{"compound": "RbTaCl6", "space_group": "F-43m", "method": "r2SCAN+rVV10", "density [g/cm³]": 3.30, "cohesive energy [eV/atom]": 4.00}
{"compound": "Cs2PbMnF6", "space_group": "Fm-3m, #225", "method": "r2SCAN+U", "density [g/cm³]": 5.60, "energy above competing phases [meV/atom]": -5}
{"compound": "Cl2O4", "space_group": "P2_1, #4", "method": "rev-vdW-DF2", "density [g/cm³]": 2.13}
{"compound": "Ba7CaYFe", "space_group": "R-3m", "method": "r²SCAN", "density [g/cm³]": 3.51, "cohesive energy [eV/atom]": 2.46}